Simulation summary

| Formula | Symmetry | System | Method | Remark | Formation energy [eV] |
|---|---|---|---|---|---|
| Ba2AgIn3Sn4 | P-4m2 | neutral Ag-on-In antisite (AgIn) (5-fold site), vs. pure elements, 30 atoms/cell | r2SCAN+SOC | doubtful: it includes the strain energy of another functional's geometry | -0.26 |
| ZrTiN2 | P-3m1 | neutral Ti-on-Zr antisite (TiZr) (site 2 of 2), vs. pure elements, 48 atoms/cell | HSE | doubtful: it includes the strain energy of another functional's geometry | 0.28 |
| In4TeSe2S | Pm | neutral interstitial O atom (O_{i}), vs. pure elements, 32 atoms/cell | HSE06+D3(BJ) | - | -1.47 |
| Mo2Se3Te | Pm | neutral Se vacancy defect (VSe) (site 1 of 3), vs. pure elements, 24 atoms/cell | r²SCAN | doubtful: it includes the strain energy of another functional's geometry | 3.12 |